α-cristobalite GeO2 in P41212, Sc substituting for Ge, 1 in 8 by DFT (r2SCAN) -> net spin moment of the cell 1 μB, largest spin moment on one atom 0.432 μB